FeSc(AsO4)2 (space group I-4m2) | r2SCAN+U shifted to the HSE06 gap | zero-frequency electronic refractive index 1.99 | high-frequency dielectric constant 3.97 | index of refraction n for 589 nm light 2.05 | birefringence in the long-wavelength limit 0.127 | Δn(589 nm) 0.136 | Abbe no. 22